Q: What does r2SCAN give for Cd3SeS2 (space group Imm2)?
A: The bulk modulus is 57 GPa.

Q: What does r2SCAN+rVV10 give for the (331) surface of zinc-blende GaSb (space group F-43m) (remark: may be polar)?
A: The surface energy is 0.85 J/m².